Simulation summary

AlB₃As₄ (space group R3m, no. 160), at 10 GPa by LDA → mean density of states in a window of roughly ±0.2 eV centred on E_F 0.119 states/eV per atom
BaCu₄As₂ (space group Cmmm, no. 65), at 10 GPa by PBEsol → mean density of states in a window of roughly ±0.2 eV centred on E_F 0.348 states/eV per atom
Hf₄AsC₂S (space group P6̄m2, no. 187) by WC → mean density of states in a window of roughly ±0.2 eV centred on E_F 0.332 states/eV per atom
Co₂Cd₂Ge (space group P3̄m1, no. 164) by PBEsol → mean density of states in a window of roughly ±0.2 eV centred on E_F 0.740 states/eV per atom, G_VRH 48.90 GPa, Hill-averaged Young's modulus 129.6 GPa, elastic constant C11 205.4 GPa, elastic constant C12 122.5 GPa, elastic constant C13 84.48 GPa
SrMg₂Zn₂Ga₂ (space group R3̄m, no. 166) by r2SCAN → mean density of states in a window of roughly ±0.2 eV centred on E_F 0.247 states/eV per atom
Zr₂VB₄ (space group Immm, no. 71), on the lattice of Ta2VB4 by HSEsol → mean density of states in a window of roughly ±0.2 eV centred on E_F 0.279 states/eV per atom
Ti₃Ge (space group Cmcm, no. 63) by r2SCAN → mean density of states in a window of roughly ±0.2 eV centred on E_F 0.743 states/eV per atom
LuZnGa₅ (space group P4/mmm, no. 123) by BEEF-vdW → mean density of states in a window of roughly ±0.2 eV centred on E_F 0.324 states/eV per atom
ordered Ge₀.₇₅Sn₀.₂₅ (space group R3m, no. 160) by HSE06 → mean density of states in a window of roughly ±0.2 eV centred on E_F 0.017 states/eV per atom
YAsTe (space group P4/nmm, no. 129), at 1.5 GPa by PBEsol → mean density of states in a window of roughly ±0.2 eV centred on E_F 0.347 states/eV per atom
CV₂ (space group P3̄m1, no. 164), +1.8% shear strain between [0001] and [1-100] by r2SCAN → mean density of states in a window of roughly ±0.2 eV centred on E_F 0.428 states/eV per atom, mean Fermi speed 2.337 10⁵ m/s, E_strain 0.831 meV per atom, τ 1.154 GPa
TaGeSi (space group Cmmm, no. 65) by HSE06 → mean density of states in a window of roughly ±0.2 eV centred on E_F 0.246 states/eV per atom